crystal & space group & system & functional & substitution energy [eV] \\
\hline
ZnLi₂Si₃ & Cm & arsenic dopant on a silicon site (As_Si) (next to 3 Li and 4 Si), 1 in 12 & PET-OMAD-S (machine-learned potential) & 0.2 \\